Calculated properties

Cl₃GdPr (C2/m, monoclinic) by HSE (remark: 4f levels left out) -> theoretical bandgap 1.24 eV
CeKS₄U (Imma, orthorhombic) by r2SCAN+rVV10 -> theoretical bandgap 0.19 eV
SrZrPd6 (P4/mmm) by r²SCAN -> L* (CIELAB colour) 81, color coordinate a* -6, b* value 5, C* value in CIELAB color space 8
V2PdC (P63/mmc) by r²SCAN -> L* (CIELAB colour) 83, color coordinate a* 1, b* value 5, C* value in CIELAB color space 5
Mg2InAlF8 (C2/m) by r²SCAN -> electron effective mass 1.00 m₀
C₃Ge₃Sc₂W₄ (C2/c, monoclinic) by r²SCAN -> worst-axis resistivity scaling figure of merit ρ0 × λ 30.0 ×10⁻¹⁶ Ω m²
BaAg8Zn4 (I4/mmm) by r²SCAN -> Zn NQCC (absolute value) 5.55 MHz, highest nuclear quadrupole resonance frequency of zinc 1.55 MHz
Cu4Zn3 (I4/mmm) by r²SCAN -> ⟨q_Bader⟩(Cu) -0.10 e, ⟨q_Bader⟩(Zn) 0.14 e